First-principles data

crystal; space group; method; remark; net magnetization [Bohr magnetons per atom]
Cu2SnO3; C2/m, no. 12; DFT-r2SCAN; -; 0.0
ScAlCS; P6_3mc, no. 186; DFT-r2SCAN; -; 0.0
orthorhombic platinum monogermanide; -; DFT-r2SCAN; -; 0.0
ScZrNi2Pb2; R3m, no. 160; DFT-r2SCAN; -; 0.0
NpPuO6; P-1, no. 2; DFT-r2SCAN; -; 0.1
NiSnGe; R-3m, no. 166; DFT-r2SCAN; -; 0.0
BiCdO2Cl; Cmcm, no. 63; r2SCAN+rVV10; -; 0.0
inverse perovskite La3InO; -; r2SCAN+rVV10; -; 0.0
ThTl3; Pm-3m, no. 221; DFT-r2SCAN; -; 0.0
PaIr3Be; Pm-3m, no. 221; DFT-r2SCAN; -; 0.0
LiCu3Ge2O6; C2/m; DFT-r2SCAN; -; 0.0
lanthanum sulfoiodide; Pbca, no. 61; r2SCAN+rVV10; -; 0.0
TbNi4Zn; F-43m, no. 216; DFT-r2SCAN; 4f moments left out; 0.1
Ra2Ca2Bi2O; I4/mmm, no. 139; r2SCAN+rVV10; -; 0.0
ZnAl2Rh2O7; P6_3mc, no. 186; DFT-r2SCAN; -; 0.0
Ta2Os; P4/nmm; DFT-r2SCAN; -; 0.0